DFT results

r2SCAN + harmonic transition-state theory run on an O vacancy near the interface of amorphous ZrO2 on amorphous Al2O3, 0.1 Å into the amorphous Al2O3 from interface 1, total charge +1, reaction: H in the O vacancy → the vacancy + H on a nearby anion (remark: one path at one site in one model; an end point may not be fully relaxed; only H's modes are counted; no tunnelling; not checked against measurements) finished: hydrogen-to-deuterium isotope effect on the backward reaction rate at 125 °C = 4.7, hydrogen-to-deuterium isotope effect on the backward reaction rate at 400 °C = 2.7
r2SCAN+rVV10 run on epitaxial Ta strained to the in-plane lattice of Pt(110), 3 monolayers (remark: the program warned about an electronic state; the slab's magnetism may be an artefact) finished: electron work function = 3.95 eV, shortest distance between the first layer and substrate Pt atoms = 2.70 Å, Bader charge q per atom, first atomic layer = 1.00 e, abs(ms) per atom in the topmost layer, Hirshfeld partitioning = 0.44 μ_B, surface-layer d-band centre with respect to the Fermi level = 0.93 eV
CCSD(T)//ωB97X-D3(BJ) run on gaseous LaCl2(NCO), name: dichloro(isocyanato)lanthanum (remark: not checked against measurements) finished: vertical ionization energy = 10.66 eV, IE_ad = 9.98 eV, VEA = 1.45 eV, adiabatic electron affinity Eea = 1.56 eV, anion VDE = 1.73 eV
r2SCAN+rVV10 run on a-Al2O3 (7.2 OH/nm²), reaction Mo(C6H6)2 → Mo(C6H6)* + C6H6 at a full inhibitor layer of acetylacetone (enol) (bound by Hacac + OH* → C5H7O2* + H2O; 3.6 per nm²), 1.11 nm² cell (remark: not checked against measurements; a structure isn't fully relaxed; one patch of a glass that a learned potential made; the slab has a lower form) finished: energy of the adsorbed products relative to the separated reactants = 0.67 eV, E(separated products) − E(separated reactants) = 1.20 eV
PBEsol on rescaled r2SCAN geometries run on Cu (Fm-3m), bound vacancy–phosphorus pair, P next to 12 Cu, including the vacancy's formation, P taken from P2 gas (remark: not checked against measurements) finished: E_sol (no ZPE) = -1.17 eV, heat of solution with the ZPE correction calculated in r2SCAN = -1.16 eV
HSE06 ΔSCF on r2SCAN geometries run on low-density non-crystalline InGaZnO4 (mass density 5.24 g/cm³), hydroxyl's O at interstitial H (charge +1) (remark: a learned potential made the glass; some sites aren't minima in HSE06; some sites include a lasting rearrangement of the glass) finished: 1-standard-deviation spread of the O 1s XPS chemical shift over 31 sites = 0.47 eV
r2SCAN+rVV10 run on amorphous TiO2, one H2O molecule, at one cell's bottleneck, in a ring of 5 Ti and 5 O atoms, centred 1.6 Å from the nearest atom of the undisturbed glass, closest contact H to O 1.48 Å (remark: not checked against measurements; a learned potential made the glass; bonds of the glass change; for the intact gas, which may also react with the glass; a lower path may be missing) finished: activation energy of permeability (peak of the lowest-barrier path across the glass, gas-phase reference) = 1.54 eV, overall diffusion barrier along the optimal minimum-energy path (MEP) through the glass, referenced to the lowest-energy site = 2.26 eV, zero-point energy (ZPE) correction to the energy barrier for permeation = 0.11 eV
PBE0-D3(BJ) run on gaseous Bi(NH2)3 finished: dipole moment = 2.82 D, highest occupied molecular orbital eigenvalue, ε_HOMO = -6.39 eV, computed ΔE_HOMO-LUMO = 5.81 eV, zero-point vibrational energy (ZPVE) = 198.4 kJ/mol, standard molar entropy S°_m(298 K) = 359 J/(mol K), harmonic wavenumber of the strongest infrared band = 512 cm⁻¹
RPBE run on Mo on the Si site at the Σ11 (113)[1-10] symmetric tilt grain boundary in fluorite CoSi2, one solute atom per 0.94 nm² (remark: not checked against measurements) finished: solute binding energy at the most stable site relative to a substitutional site in bulk CoSi2, negative if bound = -0.22 eV
RPBE on rescaled r2SCAN geometries run on VSi2 (P6222), isolated 0.35 nm thick (10-10) slab, 5 atomic layers, both faces Si-terminated and cut 0.64 Å above the next Si layer (remark: functionals differ widely on its moments) finished: maximum atomic magnetic moment = 0.78 μ_B, lowest site magnetic moment (largest moment taken as positive) = -0.01 μ_B, sum of local magnetic moments per 8-atom cell = 1.50 μ_B
r2SCAN+rVV10 run on ClF3 on θ = 0.25 ML O (fcc hollows, 2×2) on Ir(111), coverage 0.98 per nm², reacted: split into Cl (on Ir) and 3 × F (on Ir), 3 Cl-F bonds opened (remark: not checked against measurements; other products may be lower) finished: reaction energy for chemisorption from the gas, with reaction at the surface (negative = exothermic) = -7.30 eV
r2SCAN+rVV10 run on tetragonal (P42/nmc) Hf0.5Zr0.5O2 with Ge on 6.25% of the cation sites, clamped to the polar phase's (001) plane at +1% biaxial strain, in its own lowest orientation, one quasi-random Hf15Zr15Ge2O64 cell (remark: the tetragonal cell is distorted, and is tetragonal only on average) finished: mass density = 7.972 g/cm3, effective infrared-active mode frequency = 239 cm⁻¹